Simulation summary

| Formula | Case | Method | Remark | Result |
|---|---|---|---|---|
| Ge–H bond rupture in aqueous medium with F⁻ as the etching species (SiGe represented by the cluster Ge(SiH3)2F–H) | 3 extra explicit H2O, [etchant] = 1 M, associative pathway | ωB97M-V/SMD//B3LYP-D4 | this method missed its lab check; the change with temperature is unreliable; ωB97M-V's barriers for Ge and SiGe are far above those from measured etch rates | largest free energy barrier at 80 °C measured from the reactants or any preceding minimum 164.7 kJ mol⁻¹; log₁₀(k_TST/s⁻¹) per bond (80 °C, [etchant] = 1 M) -11.5 |
| aqueous cleavage of the Ge-Ge bond of GeH2(GeH3)-GeH3 (a cluster model of germanium) by water (helped by ethylenediamine) | direct mechanism with no adduct intermediate, 3 additional explicit waters, etchant concentration 1 mol/L | ωB97M-V/SMD//B3LYP-D4 | this method missed its lab check; the change with temperature is unreliable; ωB97M-V's barriers for Ge and SiGe are far above those from measured etch rates | largest free energy barrier at 80 °C measured from the reactants or any preceding minimum 139.0 kJ mol⁻¹; log₁₀(k_TST/s⁻¹) per bond (80 °C, [etchant] = 1 M) -7.7 |
| GeH(SiH3)(OH)-H + H2O (aqueous Ge-H cleavage, SiGe cluster model) | direct pathway with no adduct intermediate, in pure water, 3 extra water molecules treated explicitly | ωB97M-V/SMD//B3LYP-D4 | this method missed its lab check; the change with temperature is unreliable; ωB97M-V's barriers for Ge and SiGe are far above those from measured etch rates | largest free energy barrier at 80 °C measured from the reactants or any preceding minimum 170.7 kJ mol⁻¹; log10 of the per-bond transition state theory rate in s⁻¹ at 80 °C in pure H2O -12.4; largest free energy barrier at 160 °C measured from the reactants or any preceding minimum 183.9 kJ mol⁻¹; log10 of the per-bond transition state theory rate in s⁻¹ at 160 °C in pure H2O -9.2 |
| the aqueous cleavage of the Zn-O bond of Zn(OH)(H2O)2-OZn(OH)(H2O)2 (a cluster model of an oxide of In, Ga, Zn or Sn, such as IGZO or ITO) by H2SO4 | 3 further explicit waters, etchant at 1 mol/L, its parts already together, a path on which the metal first binds the new group | ωB97M-V/SMD//B3LYP-D4 | this method missed its lab check; the change with temperature is unreliable; the metal has fewer neighbors than in many solids, so may react far more easily than its film; the metal may hold too few waters; ωB97M-V's barriers on metals are below measured ones; forms with a further bridge, which can be much lower, were left out | largest free energy barrier at 80 °C measured from the reactants or any preceding minimum 39.3 kJ mol⁻¹; log10 of the pseudo-first-order Eyring rate constant per bond in s⁻¹ at 80 °C and 1 mol/L preassociated etchant 7.1; largest free energy barrier at 160 °C measured from the reactants or any preceding minimum 40.9 kJ mol⁻¹; log10 of the pseudo-first-order Eyring rate constant per bond in s⁻¹ at 160 °C and 1 mol/L preassociated etchant 8.0 |
| aqueous hydrolysis of the silicon–nitrogen bond by H2O in silicon nitride modeled as the Si(NHSiH3)F2-NHSiH3 cluster | associative pathway in pure water, 3 extra explicit H2O | ωB97M-V/SMD//B3LYP-D4 | this method missed its lab check; the change with temperature is unreliable; ωB97M-V's Si-N barriers are far below those from measured etch rates | largest free energy barrier at 80 °C measured from the reactants or any preceding minimum 43.8 kJ mol⁻¹; log10 of the per-bond transition state theory rate in s⁻¹ at 80 °C in pure H2O 6.4; largest free energy barrier at 160 °C measured from the reactants or any preceding minimum 59.1 kJ mol⁻¹; log10 of the per-bond transition state theory rate in s⁻¹ at 160 °C in pure H2O 5.8 |
| reaction of H3PO4 with GeCl3–OGeH3 (model compound for GeO2) that cleaves the Ge–O linkage in aqueous solution | 3 extra explicit H2O, [etchant] = 1 M, associative pathway | ωB97M-V/SMD//B3LYP-D4 | this method missed its lab check; the change with temperature is unreliable | largest free energy barrier at 80 °C measured from the reactants or any preceding minimum 70.4 kJ mol⁻¹; log₁₀(k_TST/s⁻¹) per bond (80 °C, [etchant] = 1 M) 2.4; largest free energy barrier at 160 °C measured from the reactants or any preceding minimum 88.7 kJ mol⁻¹; log₁₀(k_TST/s⁻¹) per bond (160 °C, [etchant] = 1 M) 2.3 |
| Si-O bond breaking by HF2⁻ (aqueous, SiO_xN_y cluster model Si(NHSiH3)(OSiH3)(OH)-OSiH3) | 3 extra explicit H2O, [etchant] = 1 M, associative pathway | ωB97M-V/SMD//B3LYP-D4 | this method missed its lab check; the change with temperature is unreliable | largest free energy barrier at 80 °C measured from the reactants or any preceding minimum 52.9 kJ mol⁻¹; log₁₀(k_TST/s⁻¹) per bond (80 °C, [etchant] = 1 M) 5.0 |
| aqueous cleavage of the Si-O bond of SiF2-O in the ring SiF2O(SiH2O)4 (a cluster model of SiO2) by H3PO4 | 3 extra explicit H2O, [etchant] = 1 M, associative pathway | ωB97M-V/SMD//B3LYP-D4 | this method missed its lab check; the change with temperature is unreliable | largest free energy barrier at 80 °C measured from the reactants or any preceding minimum 61.8 kJ mol⁻¹; log₁₀(k_TST/s⁻¹) per bond (80 °C, [etchant] = 1 M) 3.7; largest free energy barrier at 160 °C measured from the reactants or any preceding minimum 79.5 kJ mol⁻¹; log₁₀(k_TST/s⁻¹) per bond (160 °C, [etchant] = 1 M) 3.4 |
| aqueous cleavage of the Zn-O bond of Zn(OH)(H2O)2-OZn(OH)(H2O)2 (a cluster model of an oxide of In, Ga, Zn or Sn, such as IGZO or ITO) by F⁻ | with 3 extra explicit water molecules and 1 M etchant, route where the new group first attaches to the metal | ωB97M-V/SMD//B3LYP-D4 | this method missed its lab check; the change with temperature is unreliable; the metal has fewer neighbors than in many solids, so may react far more easily than its film; the metal may hold too few waters; ωB97M-V's barriers on metals are below measured ones; forms with a further bridge, which can be much lower, were left out | largest free energy barrier at 80 °C measured from the reactants or any preceding minimum 39.5 kJ mol⁻¹; log₁₀(k_TST/s⁻¹) per bond (80 °C, [etchant] = 1 M) 7.0 |
| aqueous cleavage of the Si-O bond of Si(C2H5)(OH)2-OSiH3 (a cluster model of a low-k film or a silane's monolayer) by water (helped by H3PO4) | 3 extra explicit H2O, [etchant] = 1 M, associative pathway | ωB97M-V/SMD//B3LYP-D4 | this method missed its lab check; the change with temperature is unreliable | largest free energy barrier at 80 °C measured from the reactants or any preceding minimum 113.4 kJ mol⁻¹; log₁₀(k_TST/s⁻¹) per bond (80 °C, [etchant] = 1 M) -3.9; largest free energy barrier at 160 °C measured from the reactants or any preceding minimum 132.4 kJ mol⁻¹; log₁₀(k_TST/s⁻¹) per bond (160 °C, [etchant] = 1 M) -3.0 |
| Ga(OH)2(H2O)–PH2 + H2O (aqueous Ga–P cleavage, GaP cluster model) | +2 explicit H2O, pure H2O, hydrolysis | ωB97M-V/SMD//B3LYP-D4 | this method missed its lab check; the change with temperature is unreliable; the metal has fewer neighbors than in many solids, so may react far more easily than its film; the metal may hold too few waters; ωB97M-V's barriers on metals are below measured ones | largest free energy barrier at 80 °C measured from the reactants or any preceding minimum 79.9 kJ mol⁻¹; log10 of the per-bond transition state theory rate in s⁻¹ at 80 °C in pure H2O 1.0; largest free energy barrier at 160 °C measured from the reactants or any preceding minimum 95.1 kJ mol⁻¹; log10 of the per-bond transition state theory rate in s⁻¹ at 160 °C in pure H2O 1.5 |
| aqueous cleavage of the Ga-N bond of [Ga(OH)3-NH2]⁻ (a cluster model of GaN in an alkali) by H2O2 (keeping its O-O bond) | with 3 extra explicit water molecules and 1 M etchant, route where the new group first attaches to the metal | ωB97M-V/SMD//B3LYP-D4 | this method missed its lab check; the change with temperature is unreliable; the metal has fewer neighbors than in many solids, so may react far more easily than its film; the metal may hold too few waters; ωB97M-V's barriers on metals are below measured ones | largest free energy barrier at 80 °C measured from the reactants or any preceding minimum 31.6 kJ mol⁻¹; log₁₀(k_TST/s⁻¹) per bond (80 °C, [etchant] = 1 M) 8.2 |